First-principles data

Pd6SnBi2 (Cm), Ge-for-Sn substitution, 1 in 4 | r2SCAN | substitution energy 0.72 eV